Computed values

At the r²SCAN+rVV10 level, a surface Zn atom (bonded to 3 O and 2 F; 1.4 Å below the adsorbate-free surface's top heavy atom) beside intact adsorbed aniline on ZnO(10-10) (wurtzite), fluorinated, 11.9 F per square nanometre (surface coverage 0.75 nm⁻²) (remark: the surface is metastable, as it has a lower form; a bond of the surface opens) shows a shortest bond length Zn-O of 1.94 Å, a longest bond length Zn-O of 2.23 Å, a shortest bond length Zn-F of 1.99 Å and a longest bond length Zn-F of 2.09 Å.

At the r²SCAN+rVV10 level, a surface Zn atom (bonded to 4 O; 2.5 Å below the adsorbate-free surface's top heavy atom) beside the adsorbed product of the step O-HfCl3* + H2O → O-HfCl2(OH)* + HCl (earlier: HfCl4 binds at O-H and loses Cl as HCl) on amorphous InGaZnO4 with 6.9 OH groups/nm² (surface coverage 0.86 nm⁻²) (remark: one small patch, and a learned potential made the glass; the surface is metastable, as it has a lower form; the product may have lower forms) shows a shortest bond length Zn-O of 1.89 Å and a longest bond length Zn-O of 2.03 Å.